{"formula": "amorphous Ga-Zn-O with Ga:Zn = 5:1", "case": "O atom (neighbours Ga at 1.81 Å (which has 4 O), Ga at 1.87 Å (3 O), Ga at 2.12 Å (5 O); 3.41 Å from the defect) at an O vacancy holding one H (charge 0; as H on metal; the missing O was bonded to 2 Ga and 2 Zn; nearest metals Zn at 1.8 Å, Ga at 1.9 Å, Ga at 2.0 Å, Zn at 2.2 Å and Ga at 3.3 Å)", "xc": "r²SCAN", "remark": "not checked against measurements; a learned potential made the glass; it may ionize in a larger cell; this form is never the stable one in HSE06", "isotropic ¹⁷O hyperfine coupling [MHz]": -98.0, "principal ¹⁷O hyperfine value (smallest in size) [MHz]": -89.0, "principal ¹⁷O hyperfine value (middle in size) [MHz]": -90.0, "principal ¹⁷O hyperfine value (largest in size) [MHz]": -114}
{"formula": "unfunctionalized RuAl(110)", "case": "ordered monolayer of the sulfonic acid C10H5F17O3S (R-SO3H → RSO3* + ½ H2, R = 1H,1H,2H,2H-perfluorodecyl), areal density 2.66 nm⁻², 1-molecule supercell", "xc": "optB88-vdW on rev-vdW-DF2 geometries", "remark": "not checked against measurements; r2SCAN+rVV10's magnetism here may be an artefact", "reaction energy per molecule (from the uncoated surface and the gas, negative if favourable) [eV]": -2.86}